phonons alone in r2SCAN, at 300 K run on Dy4MgAl3B16 in Pmm2, #25 finished: r2SCAN electron mean free path at 300 K = 21.1 nm
phonons alone in r2SCAN, at 300 K run on HoAlB4 in P6/mmm, #191 finished: r2SCAN electron mean free path at 300 K = 10.6 nm
phonons alone in r2SCAN, at 300 K run on V3MoN4 in Fmm2 finished: r2SCAN electron mean free path at 300 K = 16.4 nm
phonons alone in r2SCAN, at 300 K run on Ag3SF2 in Immm, #71 finished: r2SCAN electron mean free path at 300 K = 3.2 nm